DFT results

## β-Si3N4(0001) with 6.0 NH2 and 6.0 NH per nm², band of the antisymmetric Si-N stretch of NH bonded to two Si (one mode per cell) at the reacting site before the step N-H* + Hf(NMe2)4 → N-Hf(NMe2)3* + HNMe2, 1.5 nm² cell
rev-vdW-DF2 results
remark: not checked against measurements; less sure, as it couples to atoms that were held
I_IR per cell (E ⊥ surface): 3.2 km/mol

## SiO2(101) (α-cristobalite, 4.9 single silanols/nm²), band of the O-H stretch of OH bonded to La and Si (one mode per cell) at the reacting site before the step La-O-H* + HfCl4 → La-O-HfCl3* + HCl (earlier: LaCp3 binds at O-H and loses Cp as CpH, then H2O replaces the grafted group's Cp with OH, releasing CpH (twice)), 1.6 nm² cell
GGA-PBEsol results
remark: not checked against measurements; other bonds also changed, which the equation doesn't show; rough, from few k-points
I_IR per cell (in-plane, x + y): 390 km/mol

## Ru(0001), with a quarter layer of O in hcp hollows (2×2), band of the antisymmetric Ti-N stretch of N bonded to two C and Ti (mixed with the rock of CH3 bonded to N; one mode per cell) at the reacting site after the step Ti(NMe2)4 → Ti(NMe2)3* + NMe2*, 1.0 nm² cell
rev-vdW-DF2 results
remark: not checked against measurements; the product may have lower forms
I_IR per cell (E ⊥ surface): 1.7 km/mol

## clean adatom-bearing Si(111)-2×2, band of the rock of AsH2 bonded to Si (one mode per cell) at the reacting site after the step AsH3(g) → AsH2* + H* (at an adatom and the nearest rest atom (bare Si and bare Si)), 1.5 nm² cell
GGA-PBEsol results
remark: not checked against measurements; the product may have lower forms; rough, from few k-points
I_IR per cell (in-plane, x + y): 38 km/mol